DFT (PBEsol) gives purple plague (AuAl2) (Fm-3m) (-1.6% [001] uniaxial strain) a lowest optical phonon frequency at Γ (imaginary shown as negative) of 228.8 1/cm.
PET-OMAD-S (machine-learned potential) gives omega-Ti (+1% [11-20] uniaxial strain, lateral dimensions fixed) a lowest optical phonon frequency at Γ (imaginary shown as negative) of 110.5 1/cm.
PBE+D3(BJ) gives MgGeO3 (P4mm) a lowest optical phonon frequency at Γ (imaginary shown as negative) of -64.43 1/cm, a mean high-frequency relative permittivity of 3.724, a mean long-wavelength refractive index of 1.930 and a birefringence (n_e − n_o) of -0.060. As measured, MgGeO3 (phase not stated) has a refractive index of 1.755 (at 589 nm, middle principal value).
DFT (PBEsol) predicts that NaSrP (P-62m) has a lowest optical phonon frequency at Γ (imaginary shown as negative) of 92.01 1/cm.
rigid-ion Morse (force field) predicts that GeSiO4 (Pmn2_1) ([001]–[100] shear strain: +4.5%) has a lowest optical phonon frequency at Γ (imaginary shown as negative) of 145.3 1/cm.
r2SCAN meta-GGA gives Li2ClBr (P3m1) a lowest optical phonon frequency at Γ (imaginary shown as negative) of 60.40 1/cm and a mean high-frequency relative permittivity of 2.534.
DFT (PBE) gives CdAl2HfO6 (P-3m1) (biaxially strained by -1.5% in the (0001) plane) a lowest optical phonon frequency at Γ (imaginary shown as negative) of 73.10 1/cm and a mean high-frequency relative permittivity of 4.306.
DFT (PBE) gives α-Li3N (remark: doubtful) a lowest optical phonon frequency at Γ (imaginary shown as negative) of -65.92 1/cm, a mean high-frequency relative permittivity of 5.883 and a mean long-wavelength refractive index of 2.425. When it is measured, the refractive index is 2.12 (at 589 nm, only one index listed).
DFT (PBEsol) predicts that ZnCdS2 (P4/mmm) has a lowest optical phonon frequency at Γ (imaginary shown as negative) of -59.74 1/cm.
DFT (PBEsol) gives In2PAs (P-4m2) a lowest optical phonon frequency at Γ (imaginary shown as negative) of 55.47 1/cm.
SevenNet-0 (machine-learned potential) predicts that TaRuCN (P3m1) (remark: doubtful: it relaxed to a cell whose proportions differ from the given one's by over 8%) has a lowest optical phonon frequency at Γ (imaginary shown as negative) of -39.10 1/cm.
CHGNet 0.3.0 (machine-learned potential) predicts that ScLaBiTiO6 (R3) has a lowest optical phonon frequency at Γ (imaginary shown as negative) of 80.76 1/cm.
DFT (PBE) gives a 2D sheet of WMoS4 a lowest optical phonon frequency at Γ (imaginary shown as negative) of 143.2 1/cm.
MACE-MPA-0 (machine-learned potential) gives CrC (P-6m2) (lattice fixed to that of WC) a lowest optical phonon frequency at Γ (imaginary shown as negative) of 166.3 1/cm.
r2SCAN meta-GGA predicts that C15 CaPd2 (Fd-3m) (under 1.5 GPa pressure) has a lowest optical phonon frequency at Γ (imaginary shown as negative) of 66.19 1/cm.
r2SCAN meta-GGA gives MgGeN2 (P3m1) a lowest optical phonon frequency at Γ (imaginary shown as negative) of 166.0 1/cm.